{"compound": "CsKPdH2", "space_group": "R3m", "method": "N12", "theoretical smallest direct gap [eV]": 2.196}
{"compound": "Mg2ScWS6", "space_group": "R3", "method": "r2SCAN+D3(BJ)-ATM", "density of states within about 0.4 eV of the Fermi level [states/eV per atom]": 0.408}
{"compound": "MgRhAgGa", "space_group": "F-43m", "method": "HSE12s", "bulk modulus [GPa]": 122}
{"compound": "orthorhombic ordered In₀.₂₅Al₀.₇₅As", "space_group": "Pmm2, #25", "method": "HSE06", "theoretical band gap [eV]": 2.0}
{"compound": "cubic LiAg₃", "space_group": "Pm-3m, #221", "method": "RPA@r2SCAN", "formation energy [eV per atom]": -0.1}
{"compound": "tetragonal Cs₂MgI₂Cl₂", "space_group": "I4/mmm, #139", "method": "LDA", "lowest optical phonon at the zone centre (negative if imaginary) [cm⁻¹]": 37.64, "mean electronic relative permittivity": 3.466, "long-wavelength refractive index (mean over directions)": 1.862, "birefringence (extraordinary less ordinary index)": 0.024}
{"compound": "tetragonal RhIn₂", "space_group": "I4/mcm, #140", "method": "AM05", "volume [Å³ per atom]": 20}
{"compound": "trigonal NaLiCdO₂", "space_group": "P3m1, #156", "system": "+1.5% biaxial strain in the (11-20) plane", "method": "GGA-PBEsol", "lowest optical phonon at the zone centre (negative if imaginary) [cm⁻¹]": 115.1}
{"compound": "Y4In3GaSe2", "space_group": "Pm", "system": "+2.4% uniaxial strain along [010]", "method": "GGA-PBEsol", "remark": "without LO-TO splitting", "highest zone-center phonon [cm⁻¹]": 226}
{"compound": "cubic ScNbRh₄", "space_group": "F-43m, #216", "method": "optPBE-vdW", "lowest optical phonon at the zone centre (negative if imaginary) [cm⁻¹]": -109.7}
{"compound": "trigonal AuAlS₂", "space_group": "P3m1, #156", "system": "on the lattice of AgAlS2", "method": "HSE06", "theoretical band gap [eV]": 2.1}
{"compound": "hexagonal Cs₃AgTe", "space_group": "P6₃/m, #176", "system": "-1.5% uniaxial strain along [0001], other dimensions held", "method": "r²SCAN", "remark": "without LO-TO splitting", "highest zone-center phonon [cm⁻¹]": 157}
{"compound": "rhombohedral ordered Sn₀.₅Ge₀.₅S₀.₂₅Te₀.₇₅", "space_group": "R3m, #160", "system": "+3% biaxial strain in the (0001) plane", "method": "r²SCAN", "lattice constant a [Å]": 4.359, "lattice constant c [Å]": 42.78, "density [g/cm³]": 5.644, "mean distance to the nearest neighbour [Å]": 2.889, "shortest distance from Sn to its first shell of neighbours [Å]": 2.778, "longest distance from Sn to its first shell of neighbours [Å]": 3.413}
{"compound": "monoclinic Sr₂Pd₂Ag", "space_group": "C2/m, #12", "method": "AM05", "density of states within about 0.4 eV of the Fermi level [states/eV per atom]": 0.369}
{"compound": "monoclinic NaZn₂AlSe₃S", "space_group": "Cm, #8", "method": "GGA-PBEsol", "elastic Debye temperature [K]": 243.4}
{"compound": "monoclinic AgGe₂P₃", "space_group": "Cm, #8", "method": "MACE-MPA-0 (machine-learned potential)", "volume [Å³ per atom]": 21}
{"compound": "Ti2AlC", "space_group": "R-3m", "system": "-1.5% biaxial strain in the (11-20) plane, other dimensions held", "method": "GGA-PBEsol", "lowest optical phonon at the zone centre (negative if imaginary) [cm⁻¹]": 188.6}
{"compound": "trigonal InGa₂Al₃P₆", "space_group": "P3m1, #156", "method": "GAM", "electron effective mass [electron masses]": 0.23}
{"compound": "rhombohedral SrCP₂", "space_group": "R-3m, #166", "method": "r²SCAN", "remark": "without LO-TO splitting", "highest zone-center phonon [cm⁻¹]": 1321}
{"compound": "cubic ordered PdIn₀.₅Al₀.₅", "space_group": "Fm-3m, #225", "method": "rev-vdW-DF2", "formation energy [eV per atom]": -0.6}
{"compound": "orthorhombic V₂NiSi₂", "space_group": "Immm, #71", "system": "on the lattice of Nb2NiSi2", "method": "GGA-PBEsol", "lowest optical phonon at the zone centre (negative if imaginary) [cm⁻¹]": 88.18}
{"compound": "hexagonal rubidium dibromoiodide", "space_group": "P6₃/mmc, #194", "method": "GGA-PBEsol", "elastic constant C11 [GPa]": 8.47, "elastic constant C12 [GPa]": 6.15, "elastic constant C13 [GPa]": 7.07, "elastic constant C33 [GPa]": 15.00, "elastic constant C44 [GPa]": 0.01}
{"compound": "trigonal NaFeO₆Cl", "space_group": "P312, #149", "method": "GGA-PBEsol", "volume [Å³ per atom]": 11}
{"compound": "K4Li4SeSTe2", "space_group": "I4mm", "method": "GGA-PBEsol", "bulk modulus [GPa]": 24}